Calculated properties

HSE06 run on ZnGaInO4 (space group P2/m), (F_O + N_O) complex, Ga and Zn ordered in rows, charge +1, spin 1/2, on the O site with 2 Ga and 2 Zn at a mean 2.03 Å and the O site with 3 In and 1 Zn at a mean 2.12 Å, about Cs symmetry, nucleus: O with 2 Ga at 1.88 to 2.21 Å and 2 Zn at 1.96 to 1.98 Å, 2.79 Å from the atom with the most spin, mean of 2 alike finished: integrated p spin density inside the atomic PAW sphere = 0.028 electrons
r2SCAN + Boltzmann transport with a constant relaxation time run on TlMg2Li (space group Fm-3m), r²SCAN geometry (remark: this method missed its lab check on Hall coefficients for a constant mean free path; the lattice has imaginary phonons at 295 K in one or more functionals) finished: ordinary RH at 295 K (low-field limit, negative if electron-like) = 9.09 ×10⁻¹⁰ m³/C